Simulation summary

With r2SCAN+rVV10, we obtain for Re_Mo in freestanding 1L MoS$_{2}$ (2H phase, biaxial strain ε = −2%) (remark: not checked against measurements) a formation enthalpy of the neutral defect with respect to hcp Re and bcc Mo of 2.00 eV.

Calculations on Lu,Nb-codoped polar orthorhombic ZrO$_{2}$ (Pca2₁) with 6.25% Lu and 6.25% Nb on the cation sites (stress-free, one quasi-random Zr28Lu2Nb2O64 cell, uniform polarization reversal through the tetragonal structure) with r2SCAN+rVV10 yield an anion switching displacement relative to the cations (mean) of 0.575 Å and an effective charge of an anion over its travel of -1.98 e.

With rev-vdW-DF2//r2SCAN+rVV10, we obtain for the removal of one surface atom as PdCl2(g) on initially unpassivated palladium (110) surface with chlorine adsorbed to an areal density of 9.3 atoms/nm² (0.86 nm² cell) (remark: not checked against measurements; a rebuilt layer, which a real surface needn't reach; an upper bound; its electronic state is in doubt; r2SCAN+rVV10's magnetism here may be an artefact) a minimum removal energy over the sites sampled, any ligands coming from the surface of 2.81 eV.

With r2SCAN+rVV10, we obtain for the reaction MoO2Cl2 → MoO2Cl* + Cl* at a full inhibitor layer of 1,3-dimethylimidazol-2-ylidene (bound by IMe → C5H7N2* + ½ H2; 2.6 per nm²) on bare Mo(110) surface (1.54 nm² cell) (remark: not checked against measurements; an unconfirmed saddle; the inhibitors move aside, over an unknown barrier) a transition-state energy relative to the separated reactants of -1.63 eV and an E$_{a}$ from the adsorbed state of 0.16 eV.

With rev-vdW-DF2, we obtain for the reaction Ta(CH3)3Cl2* → Ta(CH2)(CH3)2Cl2* + H* on Si-terminated TaSi2(10-12) (remark: the barrier may be too low, as DFT didn't follow the whole path) a length of the breaking C-H bond in the transition state of 1.70 Å, an absolute value of the transition-state imaginary frequency, frozen slab of 664 cm⁻¹, a net QTAIM charge on the adsorbate in the transition state of -1.45 e and a ΔE$_{ZPE}$‡ for the forward reaction of -0.15 eV.

Calculations on an O atom (bonded to 1 In and 3 Zn; 3.56 Å from the defect) at an O vacancy (charge 0; the missing O was bonded to 1 In and 3 Zn; nearest metals Zn at 1.7 Å, Zn at 1.8 Å, In at 2.0 Å, Zn at 2.4 Å and In at 3.3 Å) in amorphous indium-zinc oxide (1:3 In:Zn) with LAK on r2SCAN geometries (remark: such values missed their lab check; a learned potential made the glass; the sign means little, as η is near 1) yield a C_Q (e²qQ/h) of ¹⁷O of 2.77 MHz.

With CCSD(T) with measured sublimation enthalpies, we obtain for the reaction Ru(tmm)(CO)3(g) + 11 O3(g) → Ru(s) + 7 CO2(g) + 3 H2(g) + 11 O2(g) (tmm: trimethylenemethane) a ΔH$_{rxn}$(298 K) of -40.77 eV.

Calculations on the gas-phase reaction WBr5 + SiH4 → WHBr4 + SiH3Br with transition-state theory on r2SCAN-D4//PBE0-D3(BJ) (remark: not checked against measurements; spin-orbit coupling is treated only roughly) yield a log10(k$_{obs}$/s⁻¹) under pseudo-first-order conditions, 100 Pa co-reactant, 200 °C of -4.2, a log10(k$_{obs}$/s⁻¹) under pseudo-first-order conditions, 100 Pa co-reactant, 300 °C of -3.0 and a log10(k$_{obs}$/s⁻¹) under pseudo-first-order conditions, 100 Pa co-reactant, 400 °C of -2.1.

With transition-state theory on ωB97M-V//r2SCAN+rVV10, we obtain for the reaction Ru(tmm)(CO)3 → Ru(tmm)(CO)2* + CO (Ru(tmm)(CO)3 = tricarbonyl(trimethylenemethane)ruthenium) at a full inhibitor layer of 3-hexyne (bound by hexyne + H* → C6H11*; 2.5 per nm²), less one molecule per cell, on amorphous HfO2 with 6.7 OH per nm² (1.19 nm² cell, gas at 10 Pa) (remark: not checked against measurements; one patch of a glass that a learned potential made; with estimated vibrations) a common logarithm of the net per-site reaction rate in s⁻¹ at 150 °C, competition from other reactions ignored of -12.2, a common logarithm of the net per-site reaction rate in s⁻¹ at 250 °C, competition from other reactions ignored of -9.9 and a common logarithm of the net per-site reaction rate in s⁻¹ at 350 °C, competition from other reactions ignored of -8.4.

When TiSi2 (Fddd) is measured, the work function is 3.95 eV. With RPBE//rev-vdW-DF2, we obtain for a (010) slab of TiSi$_{2}$ (Fddd) (outer planes as cut: Si/Si/Ti/Si at depths of 0.0/0.6/1.4/2.1 Å, axes: 4.8 × 8.3 × 8.5 Å) (remark: not checked against measurements) a WF of 4.30 eV.

Calculations on gaseous GaHEt2 (name: diethylhydridogallium) with ωB97X-D3(BJ) yield a Hirshfeld atomic charge of Ga of 0.46 e, a charge from Hirshfeld population analysis on the lone H bound to the central Ga of -0.15 e and a sum of Hirshfeld atomic charges within each ethyl group of -0.15 e.

With PBE0-D3(BJ)//ωB97X-D3(BJ), we obtain for dissociative electron attachment to gas-phase C$_{2}$F$_{5}$I forming CF$_{3}$⁻ and CF$_{2}$I (parent molecule: pentafluoroiodoethane) (remark: not checked against measurements) a 0 K thermochemical limit for the reaction of 2.12 eV.

Calculations on one Cr adatom on free-standing monolayer 1T-PtSe$_{2}$ with one Pt vacancy (where it lands from above) with r2SCAN+rVV10 (remark: the atom pulls one of the sheet's from its place) yield an atoms-in-molecules (AIM) charge on Cr of 1.24 e, a Hirshfeld spin population of Cr, N↑ − N↓ of 2.97 Bohr magnetons, a net spin magnetization of 2 Bohr magnetons and a shortest Cr–Se distance d$_{min}$ of 2.54 Å.

Calculations on a-SiO$_{2}$ with one OH per six Si and one extra Cu atom (charge +1, mean over cells) with DFT-r2SCAN (remark: not checked against measurements; the glass is a bond-switching model) yield an overall barrier to travel 10 Å from the most stable position of 0.95 eV.

With ωB97M-V//ωB97X-D3(BJ), we obtain for the gas-phase dissociative electron attachment e⁻ + PCl2(OEt) → PCl2 + OEt⁻ (remark: not checked against measurements) a 0 K thermochemical limit for the reaction of 2.20 eV.

With DFT-PBEsol, we obtain for rutile TiO2 with 2 Ga for Ti and 2 Ta for Ti in 8 formula units (lowest arrangement found, stress-free, space group Cm) (remark: not checked against measurements) a calculated band-gap energy of 2.05 eV.